First-principles data

Formula & Case & Theory & Remark & O 1s binding energy shift in the initial-state approximation, relative to the O mean in the pristine film [eV] & O 1s binding energy shift in the initial-state approximation, relative to the same atom without the defect [eV] \\
\hline
amorphous InGaO_x (In/Ga = 1/1) & O atom (bonded to 1 In and 2 Ga; 3.97 Å from the defect) at interstitial H (charge -1; as H on metal; nearest metals In at 1.8 Å, In at 2.2 Å, In at 2.5 Å, Ga at 3.0 Å and Ga at 3.2 Å) & DFT-r2SCAN & not checked against measurements; a learned potential made the glass; usually not the lowest form at this charge; without the cell's charged background, about 0.2 eV higher per unit of positive charge; with the core hole its sign may differ & -0.40 & -0.07 \\